Computed values

A neutral vacancy on the Ga sublattice (site 1 of 2) in ScGa₂AlO₆ (R3, no. 146) (40-atom host supercell) was studied in PBE, where its total magnetization of the cell equals 2.998 μ_B and its maximum atom-resolved spin moment equals 0.441 μ_B.
In₃NPAs (P3m1, no. 156) was studied in r2SCAN, where its V/N equals 23.0 Å^3/atom.